Calculated properties

We ran HSE06 (relaxed in HSE06) on an interstitially incorporated O₂ molecule in amorphous-phase InGaZnO₄ (E_C − E_F = 0 eV, reference: O₂(g)) (remark: a learned potential made the glass; not checked against measurements, and a related check on crystals missed; without dispersion) and found that its standard deviation of the formation energy across sites adjacent to voids in charge state 0 is 0.45 eV, its standard deviation of the formation energy across sites adjacent to voids in charge state -1 is 0.30 eV and its standard deviation of the formation energy across sites adjacent to voids in charge state -2 is 0.34 eV. When interstitial molecular H₂ in amorphous indium gallium oxide (In:Ga = 3:1) (E_C − E_F = 0 eV, reference: H₂(g)) is calculated with HSE06 hybrid DFT (remark: a learned potential made the glass; not checked against measurements), the standard deviation in the energy of formation of non-dissociated H₂ across sites adjoining voids (net charge 0) is 0.07 eV. We ran HSE06 hybrid DFT on an interstitial N₂ molecule in amorphous In-Ga-Zn oxide (In:Ga:Zn = 3:1:2) (E_C − E_F = 0 eV, reference: N₂(g)) (remark: a learned potential made the glass; not checked against measurements; without dispersion) and found that its standard deviation of the formation energy across sites adjacent to voids in charge state 0 is 0.72 eV. When an interstitial O₂ molecule in amorphous In-Ga-Zn oxide (In:Ga:Zn = 5:1:3) (E_C − E_F = 0 eV, reference: O₂(g)) is calculated with HSE06 (relaxed in HSE06) (remark: a learned potential made the glass; not checked against measurements, and a related check on crystals missed; without dispersion), the standard deviation of the formation energy across sites adjacent to voids in charge state 0 is 0.53 eV, the standard deviation of the formation energy across sites adjacent to voids in charge state -1 is 0.31 eV and the standard deviation of the formation energy across sites adjacent to voids in charge state -2 is 0.27 eV.